Calculated properties

compound; space group; case; theory; remark; result
ordered Ba0.75Ca0.25O; #38; n-type conduction; HSE06 + SOC; -; "thermopower at 900 K for a doping level of 1e+18 cm⁻³ -657 μV K⁻¹; thermopower at 900 K for a doping level of 1e+19 cm⁻³ -460 μV K⁻¹; thermopower at 900 K for a doping level of 1e+20 cm⁻³ -272 μV K⁻¹; thermopower at 900 K for a doping level of 1e+21 cm⁻³ -124 μV K⁻¹"
TbS2; #14; free holes; r2SCAN + SOC; The undoped crystal's own electrons and holes change the coefficient by 10 μV/K or more up to 10¹⁸ per cm³ at 600 K and up to 10¹⁹ at 900 K, and the second set's often at heavier doping and lower temperature too. Those values hang on the gap, and on giving electrons and holes the same relaxation time. r2SCAN usually makes a gap too narrow. In the DFT code and without spin-orbit coupling, HSE06 gives these bands a gap of 1.06 eV; "thermopower at 900 K for a doping level of 1e+18 cm⁻³ 227 μV K⁻¹; thermopower at 900 K for a doping level of 1e+19 cm⁻³ 451 μV K⁻¹; thermopower at 900 K for a doping level of 1e+20 cm⁻³ 280 μV K⁻¹; thermopower at 900 K for a doping level of 1e+21 cm⁻³ 88 μV K⁻¹"
Ba2Nb2O7; #36; n-type conduction; HSE06 + SOC; -; "thermopower at 900 K for a doping level of 1e+18 cm⁻³ -718 μV K⁻¹; thermopower at 900 K for a doping level of 1e+19 cm⁻³ -520 μV K⁻¹; thermopower at 900 K for a doping level of 1e+20 cm⁻³ -325 μV K⁻¹; thermopower at 900 K for a doping level of 1e+21 cm⁻³ -148 μV K⁻¹"
Cu2CdSiSe2S2; #5; n-type conduction; HSE06 + SOC; -; "thermopower at 900 K for a doping level of 1e+18 cm⁻³ -425 μV K⁻¹; thermopower at 900 K for a doping level of 1e+19 cm⁻³ -234 μV K⁻¹; thermopower at 900 K for a doping level of 1e+20 cm⁻³ -92 μV K⁻¹"
KAl(BH4)4; #70; free holes; r2SCAN + SOC; -; "thermopower at 900 K for a doping level of 1e+18 cm⁻³ 824 μV K⁻¹; thermopower at 900 K for a doping level of 1e+19 cm⁻³ 626 μV K⁻¹; thermopower at 900 K for a doping level of 1e+20 cm⁻³ 428 μV K⁻¹; thermopower at 900 K for a doping level of 1e+21 cm⁻³ 232 μV K⁻¹"
MgBeS2; #122; n-type conduction; r2SCAN + SOC; -; "thermopower at 900 K for a doping level of 1e+18 cm⁻³ -527 μV K⁻¹; thermopower at 900 K for a doping level of 1e+19 cm⁻³ -331 μV K⁻¹; thermopower at 900 K for a doping level of 1e+20 cm⁻³ -155 μV K⁻¹"
Rb2PtF6; #164; free holes; r2SCAN + SOC; The holes are so heavy that they may hop rather than move in bands, which the calculation assumes; "thermopower at 900 K for a doping level of 1e+18 cm⁻³ 831 μV K⁻¹; thermopower at 900 K for a doping level of 1e+19 cm⁻³ 633 μV K⁻¹; thermopower at 900 K for a doping level of 1e+20 cm⁻³ 434 μV K⁻¹; thermopower at 900 K for a doping level of 1e+21 cm⁻³ 230 μV K⁻¹"
AgCd2InSe4; #121; free holes; HSE06 + SOC; -; "thermopower at 900 K for a doping level of 1e+18 cm⁻³ 671 μV K⁻¹; thermopower at 900 K for a doping level of 1e+19 cm⁻³ 478 μV K⁻¹; thermopower at 900 K for a doping level of 1e+20 cm⁻³ 287 μV K⁻¹; thermopower at 900 K for a doping level of 1e+21 cm⁻³ 131 μV K⁻¹"
zircon-type YAsO4; I41/amd; holes; r2SCAN + SOC; -; "thermopower at 900 K for a doping level of 1e+18 cm⁻³ 874 μV K⁻¹; thermopower at 900 K for a doping level of 1e+19 cm⁻³ 676 μV K⁻¹; thermopower at 900 K for a doping level of 1e+20 cm⁻³ 478 μV K⁻¹; thermopower at 900 K for a doping level of 1e+21 cm⁻³ 281 μV K⁻¹"
YSc5N6; C2/m; electrons; HSE06 + SOC; -; "thermopower at 900 K for a doping level of 1e+18 cm⁻³ -554 μV K⁻¹; thermopower at 900 K for a doping level of 1e+19 cm⁻³ -400 μV K⁻¹; thermopower at 900 K for a doping level of 1e+20 cm⁻³ -210 μV K⁻¹; thermopower at 900 K for a doping level of 1e+21 cm⁻³ -67 μV K⁻¹"
barite-type BaBeF4; -; n-type conduction; HSE06 + SOC; -; "thermopower at 900 K for a doping level of 1e+18 cm⁻³ -554 μV K⁻¹; thermopower at 900 K for a doping level of 1e+19 cm⁻³ -357 μV K⁻¹; thermopower at 900 K for a doping level of 1e+20 cm⁻³ -172 μV K⁻¹"
monoclinic Cu2SnS3; -; n-type conduction; HSE06 + SOC; -; "thermopower at 900 K for a doping level of 1e+18 cm⁻³ -257 μV K⁻¹; thermopower at 900 K for a doping level of 1e+19 cm⁻³ -213 μV K⁻¹; thermopower at 900 K for a doping level of 1e+20 cm⁻³ -106 μV K⁻¹"
sulfohalite (Na6(SO4)2ClF); -; free holes; r2SCAN + SOC; The holes are so heavy that they may hop rather than move in bands, which the calculation assumes; "thermopower at 900 K for a doping level of 1e+18 cm⁻³ 928 μV K⁻¹; thermopower at 900 K for a doping level of 1e+19 cm⁻³ 729 μV K⁻¹; thermopower at 900 K for a doping level of 1e+20 cm⁻³ 530 μV K⁻¹; thermopower at 900 K for a doping level of 1e+21 cm⁻³ 329 μV K⁻¹"
SrYAgSeS2; #63; n-type conduction; r2SCAN + SOC; -; "thermopower at 900 K for a doping level of 1e+18 cm⁻³ -644 μV K⁻¹; thermopower at 900 K for a doping level of 1e+19 cm⁻³ -446 μV K⁻¹; thermopower at 900 K for a doping level of 1e+20 cm⁻³ -253 μV K⁻¹; thermopower at 900 K for a doping level of 1e+21 cm⁻³ -96 μV K⁻¹"
SrCuScSe3; #11; free holes; r2SCAN + SOC; The undoped crystal's own electrons and holes change the coefficient by 10 μV/K or more up to 10¹⁸ per cm³ at 600 K and up to 10¹⁹ at 900 K, and the second set's often at heavier doping and lower temperature too. Those values, of which some even have their sign reversed, hang on the gap, and on giving electrons and holes the same relaxation time. r2SCAN usually makes a gap too narrow. HSE06 gives these bands a gap of 1.27 eV; "thermopower at 900 K for a doping level of 1e+18 cm⁻³ -69 μV K⁻¹; thermopower at 900 K for a doping level of 1e+19 cm⁻³ 278 μV K⁻¹; thermopower at 900 K for a doping level of 1e+20 cm⁻³ 276 μV K⁻¹; thermopower at 900 K for a doping level of 1e+21 cm⁻³ 87 μV K⁻¹"
monazite-type CaSeO4; P21/c; electrons; HSE06 + SOC; -; "thermopower at 900 K for a doping level of 1e+18 cm⁻³ -555 μV K⁻¹; thermopower at 900 K for a doping level of 1e+19 cm⁻³ -358 μV K⁻¹; thermopower at 900 K for a doping level of 1e+20 cm⁻³ -174 μV K⁻¹"
Ba2MgP2; #72; n-type conduction; r2SCAN + SOC; The undoped crystal's own electrons and holes change the coefficient by 10 μV/K or more up to 10¹⁸ per cm³ at 900 K, and the second set's often at heavier doping and lower temperature too. Those values hang on the gap, and on giving electrons and holes the same relaxation time. r2SCAN usually makes a gap too narrow. HSE06 gives these bands a gap of 1.27 eV; "thermopower at 900 K for a doping level of 1e+18 cm⁻³ -517 μV K⁻¹; thermopower at 900 K for a doping level of 1e+19 cm⁻³ -361 μV K⁻¹; thermopower at 900 K for a doping level of 1e+20 cm⁻³ -190 μV K⁻¹; thermopower at 900 K for a doping level of 1e+21 cm⁻³ -102 μV K⁻¹"
Te2SO7; Pmn21; holes; r2SCAN + SOC; -; "thermopower at 900 K for a doping level of 1e+18 cm⁻³ 774 μV K⁻¹; thermopower at 900 K for a doping level of 1e+19 cm⁻³ 576 μV K⁻¹; thermopower at 900 K for a doping level of 1e+20 cm⁻³ 378 μV K⁻¹; thermopower at 900 K for a doping level of 1e+21 cm⁻³ 183 μV K⁻¹"
LaAg2BiO2Se2; #99; n-type conduction; HSE06 + SOC; -; "thermopower at 900 K for a doping level of 1e+18 cm⁻³ -431 μV K⁻¹; thermopower at 900 K for a doping level of 1e+19 cm⁻³ -272 μV K⁻¹; thermopower at 900 K for a doping level of 1e+20 cm⁻³ -109 μV K⁻¹"
ScSe2; #12; free holes; HSE06 + SOC; -; "thermopower at 900 K for a doping level of 1e+18 cm⁻³ 469 μV K⁻¹; thermopower at 900 K for a doping level of 1e+19 cm⁻³ 400 μV K⁻¹; thermopower at 900 K for a doping level of 1e+20 cm⁻³ 219 μV K⁻¹; thermopower at 900 K for a doping level of 1e+21 cm⁻³ 104 μV K⁻¹"
BaSbO(BO3); #62; n-type conduction; r2SCAN + SOC; -; "thermopower at 900 K for a doping level of 1e+18 cm⁻³ -717 μV K⁻¹; thermopower at 900 K for a doping level of 1e+19 cm⁻³ -519 μV K⁻¹; thermopower at 900 K for a doping level of 1e+20 cm⁻³ -324 μV K⁻¹; thermopower at 900 K for a doping level of 1e+21 cm⁻³ -150 μV K⁻¹"
hexagonal CsCdBr3; -; n-type conduction; r2SCAN + SOC; -; "thermopower at 900 K for a doping level of 1e+18 cm⁻³ -524 μV K⁻¹; thermopower at 900 K for a doping level of 1e+19 cm⁻³ -329 μV K⁻¹; thermopower at 900 K for a doping level of 1e+20 cm⁻³ -164 μV K⁻¹; thermopower at 900 K for a doping level of 1e+21 cm⁻³ -87 μV K⁻¹"
Zr2TiPd4Sb4; #121; free holes; HSE06 + SOC; -; "thermopower at 900 K for a doping level of 1e+18 cm⁻³ 191 μV K⁻¹; thermopower at 900 K for a doping level of 1e+19 cm⁻³ 464 μV K⁻¹; thermopower at 900 K for a doping level of 1e+20 cm⁻³ 296 μV K⁻¹; thermopower at 900 K for a doping level of 1e+21 cm⁻³ 134 μV K⁻¹"
Li2P2S6; #12; free holes; HSE06 + SOC; -; "thermopower at 900 K for a doping level of 1e+18 cm⁻³ 759 μV K⁻¹; thermopower at 900 K for a doping level of 1e+19 cm⁻³ 561 μV K⁻¹; thermopower at 900 K for a doping level of 1e+20 cm⁻³ 365 μV K⁻¹; thermopower at 900 K for a doping level of 1e+21 cm⁻³ 180 μV K⁻¹"
Cu3VTe3S; #160; free holes; HSE06 + SOC; -; "thermopower at 900 K for a doping level of 1e+18 cm⁻³ 491 μV K⁻¹; thermopower at 900 K for a doping level of 1e+19 cm⁻³ 346 μV K⁻¹; thermopower at 900 K for a doping level of 1e+20 cm⁻³ 177 μV K⁻¹; thermopower at 900 K for a doping level of 1e+21 cm⁻³ 97 μV K⁻¹"
Ag3O; P-31m; electrons; r2SCAN + SOC; The undoped crystal's own electrons and holes change the coefficient by 10 μV/K or more up to 10²⁰ per cm³ at 300 K, up to 10²¹ at 600 K and up to 10²¹ at 900 K, and the second set's often at heavier doping and lower temperature too. Those values hang on the overlap, and on giving electrons and holes the same relaxation time. r2SCAN can close a real gap. HSE06 gives these bands no gap; "thermopower at 900 K for a doping level of 1e+18 cm⁻³ -19 μV K⁻¹; thermopower at 900 K for a doping level of 1e+19 cm⁻³ -19 μV K⁻¹; thermopower at 900 K for a doping level of 1e+20 cm⁻³ -21 μV K⁻¹; thermopower at 900 K for a doping level of 1e+21 cm⁻³ -37 μV K⁻¹"
BN; #42; n-type conduction; HSE06 + SOC; -; "thermopower at 900 K for a doping level of 1e+18 cm⁻³ -592 μV K⁻¹; thermopower at 900 K for a doping level of 1e+19 cm⁻³ -395 μV K⁻¹; thermopower at 900 K for a doping level of 1e+20 cm⁻³ -206 μV K⁻¹; thermopower at 900 K for a doping level of 1e+21 cm⁻³ -70 μV K⁻¹"
BaSeS2; #113; free holes; HSE06 + SOC; -; "thermopower at 900 K for a doping level of 1e+18 cm⁻³ 772 μV K⁻¹; thermopower at 900 K for a doping level of 1e+19 cm⁻³ 574 μV K⁻¹; thermopower at 900 K for a doping level of 1e+20 cm⁻³ 377 μV K⁻¹; thermopower at 900 K for a doping level of 1e+21 cm⁻³ 191 μV K⁻¹"
AgInSeS; #24; n-type conduction; HSE06 + SOC; -; "thermopower at 900 K for a doping level of 1e+18 cm⁻³ -388 μV K⁻¹; thermopower at 900 K for a doping level of 1e+19 cm⁻³ -201 μV K⁻¹; thermopower at 900 K for a doping level of 1e+20 cm⁻³ -72 μV K⁻¹"
InAlP2; I-42d; holes; HSE06 + SOC; -; "thermopower at 900 K for a doping level of 1e+18 cm⁻³ 716 μV K⁻¹; thermopower at 900 K for a doping level of 1e+19 cm⁻³ 518 μV K⁻¹; thermopower at 900 K for a doping level of 1e+20 cm⁻³ 322 μV K⁻¹; thermopower at 900 K for a doping level of 1e+21 cm⁻³ 144 μV K⁻¹"
CaAg2Te2; #164; free holes; HSE06 + SOC; -; "thermopower at 900 K for a doping level of 1e+18 cm⁻³ 607 μV K⁻¹; thermopower at 900 K for a doping level of 1e+19 cm⁻³ 412 μV K⁻¹; thermopower at 900 K for a doping level of 1e+20 cm⁻³ 232 μV K⁻¹; thermopower at 900 K for a doping level of 1e+21 cm⁻³ 83 μV K⁻¹"
BeGeSb2; #122; free holes; HSE06 + SOC; -; "thermopower at 900 K for a doping level of 1e+18 cm⁻³ 77 μV K⁻¹; thermopower at 900 K for a doping level of 1e+19 cm⁻³ 257 μV K⁻¹; thermopower at 900 K for a doping level of 1e+20 cm⁻³ 174 μV K⁻¹"